Computed values

When Mn₂VI₆ in Pnnm, No. 58 is calculated with r2SCAN+U+rVV10, the volumetric mass density is 5.10 g/cm³ and the ΔE vs. competing phases is 17 meV/atom.